First-principles data

* Ni-diopside (CaNiO$_6$Si$_2$): DFT-r2SCAN net magnetic moment 0.00 μB/atom